We ran GGA-PBEsol on TaSiC2 (space group R3m) and found that its a is 3.188 angstrom, its c-axis lattice parameter is 16.56 angstrom, its ρ is 7.966 g cm⁻³, its average nearest-neighbor distance ⟨d_NN⟩ is 1.955 angstrom and its shortest interatomic distance d_min is 1.916 angstrom.
When LiTiO2 (space group I41/amd) is calculated with r2SCAN meta-GGA, the heat of formation is -2.88 eV per atom.